Computed values

## Na$_{2}$CdI$_{4}$ in Cmmm, No. 65
r2SCAN results
lattice parameter a: 9.179 Å
lattice parameter b: 12.78 Å
cell length c: 4.412 Å
D$_{calc}$: 4.273 g/cc
avg. NN distance r$_{NN}$: 3.078 Å
Na–neighbour distance averaged over the 6 closest atoms: 3.192 Å

## LiTaO$_{2}$ in P6$_{3}$/mmc, No. 194
PBEsol results
volume: 9.4 Å³/atom

## Hf$_{2}$Zr$_{2}$S$_{3}$Se$_{5}$ in P3m1, No. 156, (0001) biaxial strain, ε = -1.5%
r2SCAN+D3(BJ) results
calculated E$_{g}$ (direct): 1.165 eV

## Ti2WNi in P4/mmm
PET-OMat-S (machine-learned potential) results
G$_{Hill}$: 52.06 GPa
VRH Young's modulus: 141.2 GPa
elastic stiffness c11: 231.6 GPa
elastic stiffness c12: 166.2 GPa
elastic stiffness c13: 108.9 GPa
elastic stiffness c33: 247.2 GPa

## Hf$_{3}$SSe$_{4}$Te in P3m1, No. 156, -0.5% uniaxial deformation along [11$\bar{2}$0]
rVV10 results
lowest zone-center optical phonon frequency (negative if imaginary): 17.84 cm^-1

## Cu$_{2}$Au in Immm, No. 71, lattice parameters set to Pd$_{2}$Au values
r2SCAN results
room-temperature resistivity: 6.7 μΩ·cm

## MgTaCu$_{2}$ in P4/mmm, No. 123, lattice parameters set to MgTaRu$_{2}$ values
r2SCAN results
avg. NN distance r$_{NN}$: 2.690 Å
avg. NN distance at the Cu site (14 neighbors): 2.889 Å

## Ba$_{4}$ZnCuO$_{6}$ in C2/m, No. 12
PBEsol results
remark: without LO-TO splitting
highest-frequency Γ mode without LO–TO splitting: 520 cm^-1

## Ga$_{2}$PSb in Cm, No. 8
optB88-vdW results
calculated E$_{g}$ (direct): 0.337 eV

## MoSi$_{5}$C$_{6}$ in P3m1, No. 156
GFN1-xTB (tight binding) results
remark: without LO-TO splitting
highest-frequency Γ mode without LO–TO splitting: 784 cm^-1

## SrCo$_{2}$As$_{2}$ in I4/mmm, No. 139
r2SCAN results
volume: 18.1 Å³/atom

## Ga$_{3}$BP$_{3}$As in Amm2, No. 38
PBEsol results
volume: 18.4 Å³/atom

## Sr$_{2}$FeO$_{2}$F$_{2}$ in I4/mmm, No. 139, -3.6% uniaxial deformation along [110]
PBEsol+SOC results
magnetic moment per atom: 0.46 μ_B/atom

## Ti2CoRuPt2Al2 in C222
LDA results
magnetic moment per atom: 0.10 μ_B/atom

## 4H-Ag in P6$_{3}$/mmc, No. 194, (0001) biaxial strain, ε = +1%
PBEsol results
remark: without LO-TO splitting
highest-frequency Γ mode without LO–TO splitting: 180 cm^-1

## BaGeO$_{3}$ in R$\bar{3}$, No. 148, (11$\bar{2}$0)-plane biaxial strain: +1%, cell clamped out of plane
r2SCAN+D3(BJ) results
calculated E$_{g}$ (direct): 4.213 eV

## InGa$_{3}$Al$_{4}$P$_{8}$ in R3m, No. 160
PET-OMat-S (machine-learned potential) results
lowest zone-center optical phonon frequency (negative if imaginary): 37.91 cm^-1
direction-averaged lattice contribution to the thermal conductivity at 300 K: 28.27 W m⁻¹ K⁻¹
in-plane (⊥ c) lattice thermal conductivity at 300 K: 34.44 W m⁻¹ K⁻¹
lattice thermal conductivity κ$_{L}$ along c at 300 K: 15.94 W m⁻¹ K⁻¹
average κ$_{L}$ at 300 K (isotopically pure): 28.67 W m⁻¹ K⁻¹

## CsBrF$_{2}$ in P6$_{3}$/mmc, No. 194
PBEsol results
remark: doubtful
reciprocal of the direction-averaged inverse hole effective mass: 3.311 mₑ

## RhMn in Pm$\bar{3}$m, No. 221
HSE06 results
D(E) averaged from about 0.2 eV below to about 0.2 eV above E$_{F}$: 0.467 states/eV per atom
spin polarization around the Fermi energy: 6.67 %
largest on-site spin moment: 4.309 μ_B
measured: RhMn (tetragonal CuAu (L1_0) type, P4/mmm): ordered moment = 2.3 μB (for Mn, 77 K, neutron diffraction)

## Pd$_{2}$Ni$_{4}$ZnCd$_{5}$ in I4/mmm, No. 139
HSE12s results
D(E) averaged from about 0.4 eV below to about 0.4 eV above E$_{F}$: 0.281 states/eV per atom

## CrCdInF$_{6}$ in P312, No. 149
MS-PBEl results
volume: 18.3 Å³/atom

## KNa$_{2}$Au$_{3}$SbP in R3m, No. 160, (0001) biaxial strain, ε = -1.6%
PET-OMat-S (machine-learned potential) results
volume: 25.3 Å³/atom

## MgGa$_{2}$Se$_{4}$ in I$\bar{4}$2m, No. 121
r2SCAN results
volume: 25.3 Å³/atom

## Nb$_{3}$Hg in Pm$\bar{3}$n, No. 223
PBEsol results
D$_{calc}$: 11.12 g/cc
avg. NN distance r$_{NN}$: 2.693 Å
lattice parameter a: 5.231 Å
avg. NN distance at the Nb site (14 neighbors): 3.039 Å

## Na2ZnOTe in P4/mmm
r2SCAN results
volume: 18.0 Å³/atom

## NaSnH in P2$_{1}$/m, No. 11
HISS+SOC results
calculated bandgap energy: 0.49 eV

## La2ZrTaGe2 in Immm, No. 71
PBEsol results
bulk elastic modulus: 71 GPa

## Sr$_{3}$Hf$_{2}$PbO$_{9}$ in P$\bar{3}$m1, No. 164
SevenNet-l3i5 (machine-learned potential) results
remark: without LO-TO splitting
highest-frequency Γ mode without LO–TO splitting: 820 cm^-1

## LiAg$_{3}$TiSe$_{2}$S$_{2}$ in Cmm2, No. 35
PBEsol results
low-frequency dielectric constant: 13.2

## AuSH in P$\bar{1}$, No. 2
rVV10 results
remark: doubtful: it relaxed to a cell whose proportions differ from the given one's by over 8%; without LO-TO splitting
highest-frequency Γ mode without LO–TO splitting: 4134 cm^-1

## hexagonal close-packed Lu, (11$\bar{2}$0) biaxial strain, ε = +1%
HSE06 results
D(E) averaged from about 0.2 eV below to about 0.2 eV above E$_{F}$: 1.590 states/eV per atom
average electron speed at the Fermi level: 3.104 10⁵ m/s
E$_{strained}$ − E$_{unstrained}$: 1.347 meV atom⁻¹
average of the two in-plane principal stresses (tension taken as positive): 0.695 GPa

## In5As4Sb in R3m
HSE06 results
formation energy: -0.32 eV atom⁻¹